Calculated properties

| crystal | space group | system | method | remark | result |
|---|---|---|---|---|---|
| PbSn4O9 | C2 | - | HSE06 hybrid DFT | - | calculated lowest direct bandgap 4.037 eV |
| montroydite (mercuric oxide) | Pnma | uniaxial ε_[010] = -2.4%, ε_⊥ = 0 | HSE06+D3(BJ) | - | calculated lowest direct bandgap 2.554 eV; median optical transition energy 6.709 eV |
| AuZn5 | Amm2 | - | PET-MAD-S 1.6 (machine-learned potential) | - | modulus of rigidity (Hill average) 35.06 GPa; E_VRH 92.97 GPa; total-energy difference E − E_Cmmm -3.54 meV/atom; Poisson's ratio (Voigt–Reuss–Hill average) 0.326; v_L (polycrystal) 3.717 km s⁻¹; polycrystalline transverse sound velocity 1.889 km s⁻¹ |
| MnAl2TiO6 | R3 | ε_biax = -0.5% in the (0001) plane | HSE06 hybrid DFT | not the ground state | calculated band gap 3.4 eV |